Relaxed structures from a DFT study of Sr on In's site in InAl7N8 (Cm)

They can include metastable forms and reference structures, such as a clean host or a free molecule. Learned potentials proposed many of the starting structures, and made any amorphous part.

A periodic cell (Al28In3N32Sr, charge -1), relaxed in r2SCAN:
64
Lattice="-5.0701 6.3149 5.4776 5.0701 6.3149 -5.4776 -5.1002 6.3149 -5.4806" pbc="T T T"
Al -0.053 11.004 -8.197
N -0.747 9.44 -7.414
Al -2.631 9.46 -7.296
Al -2.507 12.63 -7.3
N -0.591 12.63 -7.3
Al -2.632 15.8 -7.296
N -2.723 6.315 -5.477
In 0.017 9.458 -5.496
N 2.109 9.485 -5.479
In -5.074 12.63 -5.496
N -2.968 12.63 -5.466
Al -0.043 12.63 -5.454
Al -0.097 6.315 -5.432
N 1.917 6.315 -5.45
Al -5.143 9.48 -5.413
N -3.176 9.461 -5.445
Al -5.143 15.779 -5.413
N -3.176 15.799 -5.445
Al -2.495 7.89 -4.518
Al 2.532 7.909 -4.504
N -5.763 10.974 -4.474
Al -2.544 11.043 -4.527
N -0.67 11.139 -4.518
Al -2.544 14.216 -4.527
N -5.763 14.285 -4.474
N -0.62 7.812 -4.426
N -5.821 8.125 -4.386
N -5.821 17.134 -4.386
Al -0.049 11.083 -2.765
N -3.19 4.72 -2.716
Al -0.007 4.745 -2.694
N 1.892 4.753 -2.681
Al -5.123 7.941 -2.719
N -3.19 7.909 -2.716
Al -0.007 7.885 -2.693
N 1.892 7.876 -2.681
Al -5.103 11.03 -2.739
N -3.205 11.008 -2.729
Al -5.103 14.229 -2.739
N -3.205 14.252 -2.729
N -0.821 12.63 -2.155
N -0.729 6.315 -1.959
N -5.818 9.505 -1.937
N -5.616 12.63 -1.853
Al -2.633 12.63 -1.858
N -0.582 3.145 -1.807
Al -2.503 3.159 -1.828
Al -2.62 6.315 -1.827
Al -2.502 9.471 -1.828
N -0.582 9.485 -1.807
Al -7.53 12.63 -1.832
N -3.163 6.315 0.026
In -5.053 9.486 -0.018
N -2.961 9.46 -0.001
Sr -10.127 12.63 -0.046
Al -2.538 4.74 0.954
N -5.74 7.805 0.96
Al -2.538 7.889 0.954
Al -2.538 11.035 0.973
Al -7.565 11.055 0.959
N -5.69 11.133 1.052
Al -5.119 7.861 2.713
N -3.185 4.764 2.765
N -3.185 7.866 2.765

A periodic cell (Al28In3N32Sr, charge +1, atomic moments summing to 1.6 μB), relaxed in r2SCAN with forces of up to 0.19 eV/Å left:
64
Lattice="-5.0701 6.3149 5.4776 5.0701 6.3149 -5.4776 -5.1002 6.3149 -5.4806" pbc="T T T"
Al -0.026 11.007 -8.205
N -0.737 9.455 -7.423
Al -2.61 9.468 -7.303
Al -2.512 12.618 -7.3
N -0.589 12.619 -7.301
Al -2.634 15.782 -7.287
Sr 4.979 6.411 -5.56
N -2.861 6.314 -5.471
N 1.978 6.319 -5.455
Al -5.078 9.544 -5.469
In -0.006 9.463 -5.496
N 2.097 9.486 -5.471
In -5.071 12.636 -5.489
N -2.965 12.621 -5.466
Al -0.066 6.31 -5.429
N -3.158 9.46 -5.448
Al -0.029 12.621 -5.449
Al -5.112 15.779 -5.418
N -3.163 15.786 -5.445
Al -2.504 7.872 -4.52
Al 2.446 7.927 -4.49
N -5.765 10.948 -4.468
Al -2.55 11.042 -4.522
N -0.673 11.156 -4.473
Al -2.556 14.21 -4.529
N -5.759 14.295 -4.469
N -0.624 7.794 -4.437
N -5.771 17.182 -4.427
N -5.828 8.218 -4.342
Al 0.015 10.994 -2.767
N -3.18 4.711 -2.708
N 1.896 4.747 -2.698
Al -0.007 4.754 -2.712
N -3.173 7.903 -2.71
Al -0.018 7.865 -2.692
N 1.887 7.87 -2.683
Al -5.108 11.025 -2.73
N -3.207 11.008 -2.724
Al -5.111 14.231 -2.733
N -3.206 14.24 -2.727
Al -5.066 7.91 -2.645
N -0.812 12.627 -2.226
N -0.722 6.302 -1.951
N -5.818 9.475 -1.959
Al -2.724 12.626 -1.873
N -0.577 3.137 -1.807
Al -2.51 3.154 -1.827
Al -2.606 6.3 -1.821
Al -2.498 9.468 -1.82
N -0.576 9.475 -1.799
Al -7.548 12.626 -1.81
N -5.622 12.623 -1.826
N -3.16 6.312 0.028
In -5.065 9.482 -0.011
N -2.969 9.459 0.004
Al -2.529 7.884 0.948
Al -2.542 4.745 0.952
N -5.745 7.782 0.985
Al -2.521 11.015 0.979
Al -7.602 11.062 0.955
N -5.712 11.143 1.032
Al -5.053 7.936 2.687
N -3.165 4.751 2.772
N -3.165 7.869 2.768

A periodic cell (Al28In3N32Sr, charge +3), relaxed in r2SCAN with forces of up to 0.36 eV/Å left:
64
Lattice="-5.0701 6.3149 5.4776 5.0701 6.3149 -5.4776 -5.1002 6.3149 -5.4806" pbc="T T T"
N -1.067 11.846 -9.525
N -1.153 13.134 -9.415
Al 0.021 11.094 -8.035
N -0.697 9.487 -7.479
Al -2.561 9.442 -7.368
Al -2.593 15.765 -7.362
Al -2.515 12.586 -7.211
N -0.577 12.564 -7.045
N -3.118 9.458 -5.478
In 0.048 9.486 -5.504
N -3.144 15.782 -5.485
N 2.204 9.362 -5.439
N -3.029 12.593 -5.418
Al 2.235 7.725 -4.513
N -0.577 7.79 -4.477
Al -2.417 7.86 -4.49
N -5.728 10.95 -4.514
Al -2.475 11.054 -4.476
Al -2.537 14.186 -4.52
N -5.758 14.469 -4.465
N -0.619 11.112 -4.426
Al -0.043 4.769 -2.813
Al -5.066 11 -2.773
N -3.181 4.699 -2.717
N 1.874 4.737 -2.687
Al -0.021 7.841 -2.723
N 1.88 7.817 -2.653
N -3.199 7.865 -2.734
N -3.178 10.989 -2.727
Al 0.004 11.085 -2.678
Al -5.06 14.234 -2.736
N -3.168 14.223 -2.732
Al -5.075 7.743 -2.511
N -5.789 9.392 -2.086
N -0.714 6.286 -1.954
N -0.751 12.633 -2.019
N -0.546 3.156 -1.857
Al -7.567 12.58 -1.867
N -5.673 12.613 -1.94
Al -2.613 12.6 -1.857
Al -2.486 3.116 -1.827
Al -2.59 6.281 -1.81
N -0.586 9.448 -1.844
Al -2.509 9.466 -1.834
Al 0.263 3.755 -0.303
Sr 0.197 1.02 -0.225
Al 0.123 9.3 -0.162
In -5.082 9.468 -0.093
Al -5.255 12.605 -0.071
N -3.343 12.589 -0.076
In -0.037 6.437 0.032
N -2.941 9.495 0.008
N -7.91 12.634 -0.014
N -3.09 6.297 0.055
Al -5.035 6.277 0.162
N -5.744 7.804 0.935
Al -7.631 11.068 0.924
Al -2.775 11.116 0.907
Al -2.509 4.68 0.958
Al -2.542 7.916 0.965
N -5.745 11.118 0.958
Al -5.105 7.862 2.613
N -3.151 4.71 2.746
N -3.192 7.859 2.766

A periodic cell (Al28In3N32Sr, charge +3, atomic moments summing to 1.5 μB), relaxed in r2SCAN with forces of up to 0.33 eV/Å left:
64
Lattice="-5.0701 6.3149 5.4776 5.0701 6.3149 -5.4776 -5.1002 6.3149 -5.4806" pbc="T T T"
N -0.939 11.822 -9.629
N -1.115 13.194 -9.435
Al -0.001 11.12 -8.094
N -0.712 9.504 -7.481
Al -2.578 9.464 -7.354
Al -2.597 15.758 -7.336
Al -2.497 12.605 -7.244
N -0.567 12.568 -7.052
N -3.147 9.435 -5.465
In 0.05 9.483 -5.518
In -5.111 12.727 -5.458
N -3.158 15.796 -5.469
N 2.191 9.375 -5.428
N -3.007 12.606 -5.425
Al 2.299 7.732 -4.471
N -0.594 7.818 -4.454
Al -2.439 7.863 -4.484
N -5.738 10.942 -4.506
Al -2.508 11.053 -4.487
Al -2.542 14.2 -4.524
N -5.755 14.449 -4.468
N -0.642 11.129 -4.42
Al -0.028 4.783 -2.778
Al -5.081 10.985 -2.772
N -3.183 4.703 -2.701
N 1.865 4.748 -2.675
Al -0.028 7.848 -2.704
N -3.2 7.868 -2.721
N -3.196 10.985 -2.729
Al 0.037 10.995 -2.721
N -3.188 14.237 -2.734
Al -5.075 14.254 -2.742
Al -5.095 7.739 -2.562
N 1.847 7.847 -2.631
N -0.822 12.627 -2.215
N -5.796 9.392 -2.069
N -0.732 6.296 -1.941
Al -7.513 12.593 -1.871
N -5.633 12.615 -1.93
Al -2.751 12.609 -1.864
Al -2.506 3.126 -1.819
N -0.568 3.134 -1.839
Al -2.606 6.284 -1.796
Al -2.519 9.465 -1.822
N -0.597 9.467 -1.816
Sr 0.191 0.709 -0.334
Al 0.199 3.623 -0.24
Al 0.102 9.34 -0.12
In -5.052 9.492 -0.096
N -3.321 12.6 -0.052
N -2.923 9.512 0.025
N -7.825 12.628 -0.02
Al -5.266 12.615 -0.026
Al -5.041 6.292 0.148
N -3.101 6.301 0.074
N -5.744 7.818 0.938
Al -2.673 11.139 0.95
Al -2.514 4.689 0.961
Al -2.531 7.919 0.957
Al -7.614 11.06 0.952
N -5.735 11.11 0.992
Al -5.067 7.964 2.586
N -3.146 4.724 2.768
N -3.184 7.861 2.771

A periodic cell (Al28In3N32Sr, atomic moments summing to 0.8 μB), relaxed in r2SCAN:
64
Lattice="-5.0701 6.3149 5.4776 5.0701 6.3149 -5.4776 -5.1002 6.3149 -5.4806" pbc="T T T"
Al -0.041 11.025 -8.202
N -0.742 9.46 -7.416
Al -2.622 9.474 -7.286
Al -2.505 12.63 -7.294
N -0.589 12.63 -7.288
Al -2.622 15.785 -7.286
N -2.791 6.315 -5.466
N 1.942 6.315 -5.458
In 0.014 9.454 -5.496
N 2.109 9.483 -5.466
In -5.076 12.63 -5.485
N -2.969 12.63 -5.46
Al -0.033 12.63 -5.457
Al -0.08 6.315 -5.418
Al -5.128 9.473 -5.402
N -3.17 9.465 -5.44
Al -5.128 15.786 -5.402
N -3.169 15.795 -5.44
Al -2.516 7.883 -4.51
Al 2.548 7.911 -4.495
N -5.761 10.963 -4.469
Al -2.558 11.041 -4.528
N -0.676 11.152 -4.497
Al -2.558 14.218 -4.528
N -5.761 14.296 -4.469
N -0.632 7.808 -4.425
N -5.789 8.08 -4.407
N -5.789 17.179 -4.407
Al -0.002 10.997 -2.791
N -3.183 4.72 -2.703
Al -0.007 4.754 -2.692
N 1.894 4.756 -2.684
Al -5.111 7.919 -2.725
N -3.183 7.91 -2.703
Al -0.007 7.876 -2.692
N 1.894 7.874 -2.684
Al -5.114 11.018 -2.734
N -3.211 11.006 -2.726
Al -5.114 14.242 -2.734
N -3.211 14.254 -2.725
N -0.855 12.63 -2.285
N -0.725 6.315 -1.948
N -5.813 9.485 -1.938
Al -2.744 12.63 -1.869
N -0.581 3.143 -1.797
Al -2.507 3.166 -1.819
Al -2.615 6.315 -1.819
Al -2.507 9.464 -1.819
N -0.581 9.487 -1.796
Al -7.522 12.63 -1.814
N -5.61 12.63 -1.834
Sr -0.013 12.629 -0.179
N -3.161 6.315 0.037
In -5.056 9.491 -0.018
N -2.961 9.462 0.012
Al -2.53 4.742 0.956
N -5.746 7.792 0.981
Al -2.53 7.888 0.956
Al -2.522 11.033 0.983
Al -7.586 11.062 0.967
N -5.702 11.136 1.052
Al -5.072 7.948 2.687
N -3.176 4.763 2.779
N -3.176 7.868 2.779

A periodic cell (Al28In3N32Sr, charge +2, atomic moments summing to 0.7 μB), relaxed in r2SCAN with forces of up to 0.19 eV/Å left:
64
Lattice="-5.0701 6.3149 5.4776 5.0701 6.3149 -5.4776 -5.1002 6.3149 -5.4806" pbc="T T T"
N -0.941 11.778 -9.624
N -1.154 13.15 -9.395
Al 0.001 11.105 -8.083
N -0.704 9.488 -7.482
Al -2.573 9.456 -7.365
Al -2.497 12.602 -7.25
Al -2.614 15.77 -7.347
N -0.568 12.553 -7.04
N -3.135 9.449 -5.472
In 0.061 9.475 -5.515
N -3.163 15.799 -5.472
N 2.21 9.354 -5.424
N -3.01 12.604 -5.432
Al 2.283 7.703 -4.472
N -0.586 7.803 -4.465
Al -2.425 7.867 -4.49
N -5.73 10.959 -4.515
Al -2.482 11.057 -4.487
Al -2.536 14.196 -4.526
N -5.756 14.458 -4.472
N -0.623 11.099 -4.442
Al -0.033 4.773 -2.797
Al -5.072 10.997 -2.774
N -3.18 4.696 -2.703
N 1.861 4.745 -2.678
N -3.214 7.867 -2.731
Al -0.033 7.862 -2.709
N -3.188 10.989 -2.734
Al -0.011 11.087 -2.696
Al -5.064 14.24 -2.742
N -3.175 14.23 -2.735
N 1.84 7.846 -2.628
Al -5.113 7.727 -2.546
N -5.802 9.394 -2.08
N -0.778 12.639 -2.084
N -0.73 6.296 -1.955
N -0.558 3.144 -1.851
Al -7.546 12.588 -1.872
N -5.657 12.614 -1.942
Al -2.628 12.604 -1.856
Al -2.49 3.116 -1.818
Al -2.606 6.283 -1.806
Al -2.519 9.47 -1.831
N -0.603 9.471 -1.832
Al 0.224 3.685 -0.273
Sr 0.199 0.862 -0.229
Al 0.087 9.364 -0.13
In -5.06 9.483 -0.095
N -3.341 12.587 -0.063
In -0.012 6.434 0.012
N -2.927 9.508 0.018
N -7.84 12.634 -0.021
Al -5.263 12.605 -0.049
N -3.096 6.299 0.064
Al -5.044 6.278 0.16
N -5.739 7.819 0.926
Al -7.624 11.068 0.939
Al -2.681 11.139 0.937
Al -2.513 4.682 0.961
Al -2.539 7.919 0.964
N -5.745 11.109 0.977
Al -5.112 7.867 2.615
N -3.158 4.723 2.75
N -3.192 7.862 2.765

A periodic cell (Al28In3N32Sr, charge +2, atomic moments summing to 2.3 μB), relaxed in r2SCAN:
64
Lattice="-5.0701 6.3149 5.4776 5.0701 6.3149 -5.4776 -5.1002 6.3149 -5.4806" pbc="T T T"
Al -0.02 11.022 -8.155
N -0.747 9.461 -7.428
Al -2.626 9.476 -7.301
Al -2.518 12.629 -7.302
N -0.593 12.629 -7.302
Al -2.626 15.784 -7.3
N -2.767 6.315 -5.462
N 1.985 6.315 -5.455
Al -5.1 9.524 -5.456
In -0.004 9.47 -5.496
N 2.093 9.48 -5.467
In -5.08 12.63 -5.492
N -2.977 12.629 -5.471
Al -5.101 15.737 -5.454
Al -0.017 6.315 -5.441
N -3.167 9.47 -5.45
Al -0.034 12.629 -5.448
N -3.167 15.789 -5.45
N -0.64 7.783 -4.459
Al -2.512 7.947 -4.486
Al 2.493 7.924 -4.494
N -5.769 10.956 -4.465
Al -2.558 11.057 -4.526
N -0.679 11.159 -4.481
Al -2.558 14.203 -4.527
N -5.768 14.303 -4.465
N -5.802 8.157 -4.387
N -5.8 17.107 -4.39
Al 0.006 11 -2.778
N -3.184 4.716 -2.707
Al -0.019 4.764 -2.703
N 1.884 4.754 -2.697
Al -5.089 7.922 -2.675
N -3.184 7.913 -2.708
Al -0.019 7.865 -2.702
N 1.884 7.876 -2.696
Al -5.104 11.019 -2.732
N -3.204 11.016 -2.723
Al -5.104 14.24 -2.732
N -3.204 14.243 -2.723
N -0.805 12.629 -2.206
N -0.73 6.314 -1.954
N -5.817 9.483 -1.951
Al -7.525 12.63 -1.881
Al -2.707 12.63 -1.872
Al -2.508 3.154 -1.817
N -0.582 3.152 -1.809
Al -2.61 6.314 -1.816
Al -2.507 9.476 -1.817
N -0.582 9.477 -1.808
N -5.622 12.63 -1.82
Sr -0.02 12.632 -0.056
N -3.163 6.315 0.03
In -5.074 9.475 -0.019
N -2.977 9.464 0.011
Al -2.544 4.744 0.948
Al -2.544 7.886 0.948
N -5.749 7.785 0.996
Al -7.583 10.998 0.991
Al -2.574 11.021 0.983
N -5.711 11.162 1.018
Al -5.064 7.944 2.699
N -3.172 4.76 2.776
N -3.172 7.87 2.776

A periodic cell (Al28In3N32Sr, charge +1, atomic moments summing to 1.6 μB), relaxed in r2SCAN with forces of up to 0.16 eV/Å left:
64
Lattice="-5.0701 6.3149 5.4776 5.0701 6.3149 -5.4776 -5.1002 6.3149 -5.4806" pbc="T T T"
Al -0.018 11.009 -8.206
N -0.728 9.453 -7.424
Al -2.603 9.462 -7.297
Al -2.501 12.613 -7.287
N -0.578 12.614 -7.286
Al -2.622 15.774 -7.276
N -2.81 6.309 -5.462
Al -5.071 9.547 -5.455
In 0.007 9.468 -5.497
N 2.108 9.482 -5.461
In -5.063 12.639 -5.479
N -2.956 12.616 -5.453
Al -0.061 6.306 -5.418
N 1.976 6.316 -5.445
N -3.15 9.452 -5.438
Al -0.017 12.617 -5.44
Al -5.107 15.787 -5.406
N -3.152 15.783 -5.436
Al -2.479 7.872 -4.506
Al 2.445 7.917 -4.48
N -5.751 10.949 -4.46
Al -2.539 11.039 -4.51
N -0.661 11.154 -4.462
Al -2.544 14.209 -4.521
N -5.747 14.299 -4.458
N -0.604 7.799 -4.428
N -5.75 17.213 -4.433
N -5.829 8.208 -4.321
Al 0.024 10.984 -2.755
N -3.167 4.704 -2.7
Al 0.011 4.749 -2.704
N 1.912 4.743 -2.689
N -3.162 7.892 -2.703
Al -0.006 7.862 -2.681
N 1.896 7.863 -2.67
Al -5.093 11.021 -2.724
N -3.196 11 -2.714
Al -5.095 14.227 -2.724
N -3.192 14.237 -2.718
Al -5.055 7.898 -2.628
N -0.811 12.615 -2.217
N -5.804 9.469 -1.951
N -0.71 6.295 -1.944
Al -2.718 12.621 -1.858
Al -2.499 3.15 -1.817
N -0.564 3.128 -1.793
Al -2.593 6.289 -1.811
Al -2.485 9.462 -1.812
N -0.566 9.468 -1.791
Al -7.525 12.619 -1.807
N -5.606 12.618 -1.822
Sr -0.035 0.128 -0.092
N -3.147 6.306 0.039
In -5.042 9.481 -0.004
N -2.947 9.454 0.013
Al -2.529 4.739 0.963
N -5.732 7.781 0.989
Al -2.514 7.879 0.958
Al -2.497 11.02 0.981
Al -7.585 11.051 0.965
N -5.698 11.133 1.045
Al -5.048 7.93 2.69
N -3.153 4.745 2.785
N -3.159 7.859 2.779

A periodic cell (Al56In7N64Sr, charge -1), relaxed in r2SCAN with forces of up to 0.19 eV/Å left:
128
Lattice="-10.1702 -6.3149 -0.003 10.1702 -6.3149 0.003 0.0301 -6.3149 10.9582" pbc="T T T"
N -2.973 -9.461 -0.002
N 1.932 -9.475 0.037
N -7.796 -6.316 0.003
Al -5.164 -6.315 0.04
N -3.178 -6.315 0.028
N 2.124 -6.315 0.008
Al 5.087 -6.315 0.043
N 7.042 -6.315 0.029
N -2.973 -3.169 -0.001
N 1.931 -3.156 0.037
Al -0.041 -9.459 0.067
Al -0.041 -3.171 0.068
Al 2.604 -11.055 0.964
Al -2.526 -11.025 0.973
N -0.664 -7.975 1.019
Al -7.566 -7.89 0.961
Al -2.544 -7.886 0.954
Al 2.554 -7.893 0.958
Al 7.643 -7.92 0.976
N -5.691 -7.813 1.043
N 4.433 -7.776 1.019
N 4.433 -4.854 1.019
N -5.691 -4.817 1.043
Al -2.545 -4.744 0.955
N -0.664 -4.655 1.019
Al 2.554 -4.737 0.958
N -0.712 -10.818 1.097
N -0.712 -1.812 1.098
N -3.187 -11.069 2.782
Al 5.103 -11.062 2.777
Al -0.014 -11.012 2.763
N 1.917 -11.034 2.768
N -8.254 -7.911 2.766
Al -5.067 -7.883 2.774
N -3.158 -7.875 2.777
Al -0.01 -7.91 2.759
N 1.911 -7.913 2.767
Al 5.079 -7.876 2.764
N 6.983 -7.876 2.785
N -3.159 -4.755 2.778
Al 5.078 -4.754 2.764
Al -0.01 -4.72 2.758
N 1.911 -4.717 2.767
Al -0.014 -1.619 2.764
N -5.78 -6.315 3.526
N 4.374 -6.315 3.528
N -0.7 -9.457 3.552
N -0.7 -3.173 3.551
Al -2.487 -12.63 3.655
N -0.564 -12.63 3.673
Al 2.496 -12.63 3.651
Al -7.569 -9.47 3.653
N -5.651 -9.475 3.674
Al -2.583 -9.474 3.66
Al 2.601 -9.476 3.655
N 4.519 -9.47 3.676
Al 7.587 -9.471 3.664
Al -2.474 -6.315 3.661
N -0.558 -6.315 3.666
Al 2.488 -6.315 3.656
In -5.057 -12.63 5.475
N -2.946 -12.63 5.49
Al -0.004 -12.629 5.519
N 1.949 -12.63 5.507
In -10.126 -9.455 5.478
N -8.02 -9.468 5.488
Al -5.09 -9.474 5.519
N -3.142 -9.474 5.508
In 0.045 -9.49 5.481
N 2.151 -9.476 5.491
Al 5.08 -9.471 5.522
N 7.028 -9.47 5.511
In -5.054 -6.315 5.482
N -2.944 -6.315 5.491
Al -0.009 -6.315 5.51
N 1.947 -6.315 5.508
Al -2.516 -14.209 6.436
Al 2.567 -14.206 6.442
Al -7.603 -11.051 6.437
Al 2.567 -11.053 6.442
Al -2.516 -11.05 6.436
Al 7.657 -11.049 6.439
Al -2.513 -7.896 6.436
Al 2.567 -7.894 6.44
N -0.639 -14.09 6.501
N -0.64 -11.169 6.501
N -5.724 -10.94 6.492
N 4.441 -10.94 6.495
N -5.73 -8.004 6.493
N 4.445 -8.005 6.495
N -0.637 -7.803 6.451
N -0.637 -4.827 6.451
N -3.149 -14.228 8.24
Al 0.006 -14.192 8.243
N -8.253 -11.077 8.24
Al 0.005 -11.067 8.243
Al -5.058 -11.028 8.227
N -3.149 -11.031 8.24
Al 5.087 -11.026 8.237
N 6.987 -11.015 8.237
Al -5.084 -7.918 8.234
N -3.184 -7.929 8.233
Al -0.015 -7.861 8.198
N 1.917 -7.867 8.243
Al 5.112 -7.916 8.23
Al -0.014 -4.768 8.198
N 1.925 -14.193 8.25
N 1.924 -11.066 8.25
N -0.784 -6.314 8.813
N -0.699 -12.63 9.002
N -5.789 -9.479 8.997
N 4.381 -9.465 9
Al -2.474 -15.79 9.134
N -0.551 -15.793 9.144
Al 2.491 -15.799 9.142
Al -7.506 -12.63 9.129
N -5.592 -12.629 9.104
Al -2.593 -12.63 9.143
Al 2.612 -12.63 9.138
N 4.533 -12.629 9.147
Al 7.578 -12.629 9.099
Al -2.475 -9.469 9.134
N -0.552 -9.466 9.145
Al 2.491 -9.46 9.142
Sr -10.083 -12.631 10.914
In 0.045 -12.63 10.948
In -5.043 -9.461 10.945
In 5.127 -9.484 10.947

A periodic cell (Al56In7N64Sr, atomic moments summing to 0.8 μB), relaxed in r2SCAN with forces of up to 0.11 eV/Å left:
128
Lattice="-10.1702 -6.3149 -0.003 10.1702 -6.3149 0.003 0.0301 -6.3149 10.9582" pbc="T T T"
N 1.937 -9.472 0.035
N -7.889 -6.315 0.009
Al -5.14 -6.315 0.048
N -3.17 -6.315 0.025
N 2.133 -6.315 0.01
Al 5.088 -6.314 0.042
N 1.937 -3.158 0.035
Al -0.023 -9.459 0.074
Al -0.023 -3.172 0.075
Al 2.58 -11.062 0.968
Al -2.517 -11.026 0.973
N -0.66 -7.98 1.017
Al -7.59 -7.882 0.965
Al -2.541 -7.89 0.953
Al 2.562 -7.893 0.96
Al 7.653 -7.919 0.976
N -5.708 -7.806 1.035
N 4.442 -7.773 1.016
N 4.442 -4.856 1.016
N -5.708 -4.825 1.035
Al -2.541 -4.741 0.953
N -0.66 -4.651 1.017
Al 2.562 -4.737 0.96
N -0.684 -10.858 1.074
N -0.684 -1.774 1.077
N -3.183 -11.072 2.771
Al 5.095 -11.064 2.77
Al -0.003 -11.028 2.757
N 1.921 -11.033 2.777
N -8.25 -7.912 2.774
Al -5.075 -7.88 2.767
N -3.162 -7.877 2.77
Al -0.006 -7.912 2.756
N 1.912 -7.912 2.765
Al 5.08 -7.873 2.763
N 6.987 -7.873 2.774
N -3.163 -4.753 2.77
Al 5.08 -4.756 2.763
Al -0.006 -4.719 2.756
N 1.913 -4.718 2.766
Al -0.003 -1.601 2.759
N -0.702 -9.463 3.541
N -5.783 -6.315 3.525
N 4.374 -6.315 3.529
N -0.703 -3.167 3.54
Al -2.483 -12.63 3.652
N -0.565 -12.629 3.679
Al 2.494 -12.63 3.658
Al -7.569 -9.472 3.652
N -5.651 -9.476 3.668
Al -2.589 -9.476 3.651
Al 2.601 -9.473 3.655
N 4.519 -9.468 3.67
Al 7.58 -9.469 3.654
Al -2.483 -6.315 3.652
N -0.565 -6.315 3.661
Al 2.488 -6.315 3.653
In -5.052 -12.63 5.473
N -2.942 -12.63 5.487
Al -0.002 -12.629 5.519
N 1.948 -12.63 5.516
N -8.028 -9.478 5.491
Al -5.093 -9.477 5.511
N -3.143 -9.483 5.502
In 0.039 -9.498 5.463
N 2.142 -9.466 5.494
Al 5.077 -9.467 5.514
N 7.027 -9.462 5.505
In -10.131 -9.447 5.459
In -5.066 -6.315 5.479
N -2.954 -6.315 5.485
Al -0.003 -6.315 5.492
N 1.946 -6.315 5.511
Al -2.513 -14.205 6.435
Al 2.565 -14.211 6.437
Al -7.594 -11.054 6.435
Al -2.513 -11.054 6.435
Al 2.565 -11.048 6.437
Al 7.632 -11.042 6.419
Al -2.538 -7.902 6.416
Al 2.576 -7.89 6.438
N -0.634 -14.095 6.503
N -0.635 -11.164 6.504
N -5.721 -10.941 6.494
N 4.438 -10.934 6.489
N -5.732 -8.01 6.487
N 4.449 -8.004 6.497
N -0.653 -7.792 6.451
N -0.654 -4.837 6.451
Al 0.027 -17.315 8.156
N -3.15 -14.228 8.239
Al 0.011 -14.185 8.244
N 1.928 -14.19 8.25
N -8.25 -11.075 8.248
Al 0.011 -11.074 8.245
N 1.927 -11.069 8.25
Al -5.059 -11.032 8.231
N -3.15 -11.032 8.239
Al 5.071 -11.015 8.229
N 6.978 -11.009 8.222
Al -5.099 -7.929 8.227
N -3.191 -7.935 8.22
Al 0.027 -7.942 8.156
Al 5.111 -7.912 8.234
N 1.92 -7.869 8.252
N -0.817 -6.313 8.662
N -0.692 -12.63 9.008
N -5.783 -9.483 9.003
N 4.386 -9.461 9.005
Al -2.48 -15.784 9.131
N -0.551 -15.799 9.146
Al 2.504 -15.788 9.148
Al -7.5 -12.63 9.146
N -5.597 -12.63 9.122
Al -2.586 -12.63 9.139
Al 2.619 -12.63 9.142
N 4.549 -12.629 9.142
Al 7.475 -12.629 9.07
Al -2.48 -9.475 9.132
N -0.551 -9.459 9.147
Al 2.503 -9.471 9.148
Sr -0.011 -6.318 10.776
In -5.04 -15.793 10.953
N -2.936 -15.782 10.953
In 0.054 -12.631 10.954
N 7.096 -12.63 10.959
In -5.04 -9.467 10.954
N -2.936 -9.478 10.954
